4H-SiC (P63mc), Cu on Si's site, 4H polytype, charge -1, spin 1, on the hexagonal site of Si, about C3v symmetry, nucleus: C with 3 Si at 1.84 to 1.85 Å and 1 Cu at 2.02 Å, 2.02 Å from the atom with the most spin, mean of 3 alike; DD-PBE0 on HSE06 geometries (remark: not fully relaxed); isotropic ¹³C hyperfine coupling constant 27.8 MHz; anisotropic ¹³C HFC A_aniso (A∥ = A_iso + 2A_aniso) 14.0 MHz; local spin population from Voronoi analysis 0.311 electrons
C (Fd-3m), As on C's site, charge 0, spin 1/2, about C3v symmetry, nucleus: C with 4 C at 1.54 to 1.56 Å, 2.93 Å from the atom with the most spin, mean of 3 alike; DD-PBE0 on HSE06 geometries (remark: the cell is far too small for this state); isotropic ¹³C hyperfine coupling constant 26.7 MHz; anisotropic ¹³C HFC A_aniso (A∥ = A_iso + 2A_aniso) 0.17 MHz; local spin population from Voronoi analysis 0.008 electrons